Computed values

According to DFT (r2SCAN), an O vacancy holding one H in amorphous In-Ga-Mg oxide (In:Ga:Mg = 1:1:1) (mean over sites) (remark: a learned potential made the glass; not checked against measurements; the RPA puts such levels lower in energy; some of its traps are shallow in r2SCAN, and may ionise in a larger cell) has a (+1/−1) thermodynamic transition level below the conduction band edge of -0.47 eV and a trap depth below EC of the (+1/-1) level, after any downhill migration hop in each charge state of -0.59 eV.

At the DD-PBE0 level, fluorine substituting for oxygen in amorphous gallium zinc oxide with Ga:Zn = 1:1 (3-fold O site, pre-defect bonds to Ga of 1.85/1.86/1.87 Å) (remark: a learned potential made the glass; not checked against measurements; one site in one model; the ion has left its site, so it's more like an interstitial near a neutral vacancy; includes a lasting rearrangement of the glass) shows a (+1/−1) thermodynamic transition level below the conduction band edge of 0.30 eV.

According to hybrid DFT (HSE06), interstitial O in amorphous InGaZnO4 of low density (5.24 g/cm³) (at a site where it rests at charge 0 as a peroxide ion, with O bonded to Zn at 1.96 Å, Zn at 2.10 Å, In at 2.23 Å, and O bonded to Zn at 2.01 Å, In at 2.32 Å) (remark: a learned potential made the glass; not checked against measurements, and a related check on crystals missed; a single hole may be bound too weakly; one site in one model; a lower form exists) has a (−1/−2) thermodynamic transition level below the conduction band edge of 1.49 eV and a (−1/−2) thermodynamic transition level above the valence band edge of 1.17 eV.